First-principles data

cubic ZnS, under +2.25% shear between [001] and [110] by HSE06@PBE → theoretical minimum direct energy gap 3.347 eV [experiment: unstrained ZnS (β, F-43m): band gap 3.6 eV (0 K)]
zinc oxide ZnO, (0001) in-plane biaxial strain of -0.5% by DFT (PBEsol) → G_Hill 39.05 GPa, VRH Young's modulus 107.8 GPa, elastic stiffness constant C11 204.2 GPa, elastic stiffness constant C12 129.1 GPa, elastic stiffness constant C13 115.0 GPa [experiment: unstrained ZnO (P63mc): shear modulus 45.6 GPa (ceramic, pore-free), Young's modulus 123 GPa (298 K, isotropic average from single-crystal elastic constants), C11 209.7 GPa (single crystal); unstrained ZnO (hexagonal, P63mc): C13 106.1 GPa; unstrained ZnO (zincite, P63mc): C12 120 GPa (single crystal, 298 K)]
Pt-Au compound Pt3Au (#221) by DFT (PBE) → electronic density of states near the Fermi level (within about 0.4 eV) 1.060 states/eV per atom
ordered ZnS0.5Te0.5 (#156), (0001) plane strained biaxially by -3%, remaining dimensions unchanged by HSE06@PBE → theoretical energy gap 1.1 eV [experiment: unstrained ZnS0.5Te0.5 (alloy): band gap 2.36 eV]